Simulation summary

r2SCAN+rVV10 predicts that an isolated Ir adatom on Cu(100) under 3% biaxial compressive strain (remark: this method missed its lab check on metal adatoms) has an adatom adsorption energy, E_ads = E(slab+atom) − E(slab) − E(atom) of -4.952 eV.
r2SCAN+rVV10 gives a single Co adatom on one layer of pseudomorphic Cu on Ru(0001) (remark: this method missed its lab check on metal adatoms; the added element's arrangement is assumed) an adatom adsorption energy, E_ads = E(slab+atom) − E(slab) − E(atom) of -3.255 eV.
r2SCAN+rVV10 predicts that a Ru adatom on Pd(100) (remark: this method missed its lab check on metal adatoms; the slab's magnetism may be an artefact) has an adatom adsorption energy, E_ads = E(slab+atom) − E(slab) − E(atom) of -4.987 eV.
r2SCAN+rVV10 predicts that a single F adatom on 1L-MoS₂ (remark: not checked against measurements) has an adatom adsorption energy, E_ads = E(slab+atom) − E(slab) − E(atom) of -1.388 eV.
RPBE gives a Hf adatom on Mo(110) (remark: the same calculation in r2SCAN+rVV10 missed its lab check on metal adatoms) an adatom adsorption energy, E_ads = E(slab+atom) − E(slab) − E(atom) of -5.541 eV.
DFT-PBEsol predicts that one adsorbed Cl atom on the bare (10-10) surface of AlN (remark: not checked against measurements) has an adatom adsorption energy, E_ads = E(slab+atom) − E(slab) − E(atom) of -2.997 eV.
RPBE predicts that a Ni adatom on Ti(0001) (remark: the same calculation in r2SCAN+rVV10 missed its lab check on metal adatoms) has an adatom adsorption energy, E_ads = E(slab+atom) − E(slab) − E(atom) of -4.387 eV.
r2SCAN+rVV10 gives a single Mo adatom on Si(100)-(2×1):Cl (1 Cl per Si dimer atom) (remark: this method missed its lab check on metal adatoms; the adatom is metastable, as it's lower once it enters or rearranges the surface; it lies within the top layers, so is no ordinary adatom) an adatom adsorption energy, E_ads = E(slab+atom) − E(slab) − E(atom) of -3.021 eV.
r2SCAN+rVV10 predicts that a single Ru adatom on Ta(110) with Ir in a quarter of its top layer (remark: this method missed its lab check on metal adatoms; the added element's arrangement is assumed) has an adatom adsorption energy, E_ads = E(slab+atom) − E(slab) − E(atom) of -6.302 eV.
DFT-PBEsol predicts that Zr on graphene (one adsorbed atom) (remark: the same calculation in r2SCAN+rVV10 missed its lab check on metal adatoms) has an adatom adsorption energy, E_ads = E(slab+atom) − E(slab) − E(atom) of -2.494 eV.
DFT-PBEsol gives a single Ru adatom on Mg(0001) (remark: the same calculation in r2SCAN+rVV10 missed its lab check on metal adatoms; the adatom is metastable, as it's lower once it enters or rearranges the surface; functionals disagree on its spin) an adatom adsorption energy, E_ads = E(slab+atom) − E(slab) − E(atom) of -4.184 eV.
r2SCAN+rVV10 predicts that a Re adatom on W(211) (remark: this method missed its lab check on metal adatoms; the program warned about an electronic state; the slab's magnetism may be an artefact) has an adatom adsorption energy, E_ads = E(slab+atom) − E(slab) − E(atom) of -7.142 eV.
DFT-PBEsol gives Al adatom on Al(111), 3% biaxial compression (remark: the same calculation in r2SCAN+rVV10 missed its lab check on metal adatoms) an adatom adsorption energy, E_ads = E(slab+atom) − E(slab) − E(atom) of -2.746 eV.
rev-vdW-DF2 gives one adsorbed Cr atom on the bare (100) surface of TiN (remark: the same calculation in r2SCAN+rVV10 missed its lab check on metal adatoms; the program warned about an electronic state) an adatom adsorption energy, E_ads = E(slab+atom) − E(slab) − E(atom) of -1.581 eV.
r2SCAN+rVV10 predicts that a single Si adatom on bare GaN(10-10) (remark: not checked against measurements; the adatom is metastable, as it's lower once it enters or rearranges the surface) has an adatom adsorption energy, E_ads = E(slab+atom) − E(slab) − E(atom) of -3.587 eV.
RPBE predicts that a single Mo atom adsorbed on the bare (001) surface of W₂N in the tetragonal β-Mo₂N structure (remark: the same calculation in r2SCAN+rVV10 missed its lab check on metal adatoms; the adatom is metastable, as it's lower once it enters or rearranges the surface; the surface is metastable, as it has a lower form) has an adatom adsorption energy, E_ads = E(slab+atom) − E(slab) − E(atom) of -3.818 eV.